Computed values

When Fe2In2O7 (Fd-3m) is calculated with r2SCAN+U, the electric field gradient V_zz at Fe is 3.40 ×10²¹ V/m², the (V_xx − V_yy)/V_zz at the Fe site is 0.00, the electric field gradient V_zz at In is -10.8 ×10²¹ V/m², the (V_xx − V_yy)/V_zz at the In site is 0.00, the magnitude of the In quadrupole coupling constant is 202 MHz and the In NQR frequency ν_NQR (highest line) is 33.7 MHz.
When orthorhombic Nb2Co2Ga (No. 71) is calculated with r2SCAN meta-GGA, the electric field gradient V_zz at Nb is -2.35 ×10²¹ V/m², the (V_xx − V_yy)/V_zz at the Nb site is 0.61, the magnitude of the Nb quadrupole coupling constant is 18.2 MHz, the Nb NQR frequency ν_NQR (highest line) is 2.94 MHz, the electric field gradient V_zz at Co is -3.07 ×10²¹ V/m² and the (V_xx − V_yy)/V_zz at the Co site is 0.75.
When TlBi2PuO8 (C2/m) is calculated with r2SCAN meta-GGA, the electric field gradient V_zz at Tl is -77.2 ×10²¹ V/m², the (V_xx − V_yy)/V_zz at the Tl site is 0.42, the electric field gradient V_zz at Bi is -29.7 ×10²¹ V/m², the (V_xx − V_yy)/V_zz at the Bi site is 0.64, the magnitude of the Bi quadrupole coupling constant is 303 MHz and the Bi NQR frequency ν_NQR (highest line) is 48.8 MHz.
We ran r2SCAN meta-GGA on MgPdZn2Ga (Cmcm) and found that its electric field gradient V_zz at Mg is -1.13 ×10²¹ V/m², its (V_xx − V_yy)/V_zz at the Mg site is 0.23, its magnitude of the Mg quadrupole coupling constant is 5.45 MHz, its Mg NQR frequency ν_NQR (highest line) is 1.62 MHz, its electric field gradient V_zz at Pd is -2.70 ×10²¹ V/m² and its (V_xx − V_yy)/V_zz at the Pd site is 0.22.